Simulation summary

When a substitutional technetium dopant (TcSi) in c-elemental silicon (charge +1, spin 1, about Td symmetry, nucleus: Si with 3 Si at 2.36 Å and 1 Tc at 2.42 Å, 2.42 Å from the atom with the most spin, mean of 4 alike) is calculated with PBEsol on HSE06 geometries (remark: not fully relaxed; another electronic state than HSE06's; not a gapped ground state in this method; the isotropic part lacks core polarization), the isotropic ²⁹Si hyperfine parameter A_iso is 7.46 MHz and the ²⁹Si dipolar hyperfine coupling T (A∥ = a_iso + 2T) is 0.45 MHz.
We ran r2SCAN on HSE06 geometries on the fluorine-fluorine pair (F_i–F_C) in 4H-carborundum (4H polytype, charge +1, spin 1/2, on the quasi-cubic site of C, about C1 symmetry, nucleus: Si with 4 C at 1.89 to 1.91 Å, 3.26 Å from the atom with the most spin) (remark: probably depends on the cell's size; the isotropic part lacks core polarization) and found that its isotropic ²⁹Si hyperfine parameter A_iso is -130 MHz and its ²⁹Si dipolar hyperfine coupling T (A∥ = a_iso + 2T) is -0.40 MHz.
When the oxygen-carbon pair (O_i–C_N) in β-trisilicon tetranitride (#176) (charge +2, spin 1/2, on the N site with 3 Si at a mean 1.73 Å, about C1 symmetry, nucleus: Si with 3 N at 1.67 to 1.70 Å and 1 O at 1.78 Å, 2.62 Å from the atom with the most spin) is calculated with PBEsol on HSE06 geometries (remark: the isotropic part lacks core polarization), the isotropic ²⁹Si hyperfine parameter A_iso is -33.8 MHz and the ²⁹Si dipolar hyperfine coupling T (A∥ = a_iso + 2T) is -2.70 MHz.
When the hydrogen-vacancy pair (H_i–V_Si) in alpha-quartz silicon(IV) oxide (charge -2, spin 1/2, about C1 symmetry, nucleus: Si with 4 O at 1.60 to 1.68 Å, 3.86 Å from the atom with the most spin) is calculated with r2SCAN on HSE06 geometries (remark: the isotropic part lacks core polarization), the isotropic ²⁹Si hyperfine parameter A_iso is -2.02 MHz and the ²⁹Si dipolar hyperfine coupling T (A∥ = a_iso + 2T) is -0.63 MHz.